Calculated properties

Crystal & Symmetry & Theory & Reflectance (450 nm) [%] & Reflectance (550 nm) [%] & Reflectance (633 nm) [%] & Reflectance (650 nm) [%] \\
\hline
Zr4InGaC2 & P-6m2 & r²SCAN & 46 & 49 & 49 & 49 \\
LaPd6Zn & P4/mmm & r²SCAN & 52 & 48 & 51 & 52 \\
ZrTiSe & P4/nmm & r²SCAN & 44 & 49 & 48 & 48 \\
Pt2AsTe & P-6m2 & r²SCAN & 67 & 67 & 67 & 67 \\
In15Bi & P-6m2 & r²SCAN & 91 & 91 & 91 & 91 \\
pyrochlore Eu2Tc2O7 & - & r²SCAN & 20 & 20 & 18 & 18 \\
Sc3IrIn3Ge2 & P-62m & r²SCAN & 52 & 46 & 50 & 50 \\
BaRhZn2In & P4/mmm & r²SCAN & 54 & 44 & 41 & 41 \\